We ran DFT (r2SCAN) on K substituting for Cs (18-fold site) in Cs6Fe2O5 (space group Cm) (1 in 12) and found that its cell length a is 7.431 Å, its lattice constant b is 12.24 Å, its unit-cell edge length c is 7.298 Å, its average distance from the impurity site to the 2 nearest atoms is 2.806 Å and its lattice volume change on a per-atom basis is -1.801 %.

When CaAg3In(100) (space group I4mm) (8.2 Å slab) is calculated with DFT (PBEsol) (remark: doubtful), the density of electronic states g(E) within roughly 0.2 eV on either side of the Fermi level is 0.521 states/eV per atom.

We ran DFT (r2SCAN) on β-wolfram(110) (8.0 Å slab) and found that its mean NN distance is 2.557 Å, its vertical distance between the film's topmost and bottommost nuclei is 6.678 Å and its shortest interatomic distance d_min is 2.522 Å.

We ran DFT (PBEsol) on TaTiNb5Pd (space group Immm) and found that its density of electronic states g(E) within roughly 0.4 eV on either side of the Fermi level is 1.219 states/eV per atom and its E_mix (ref. Ta2Nb5Pd and Ti2Nb5Pd, both I4/mmm) is 0.408 meV atom⁻¹.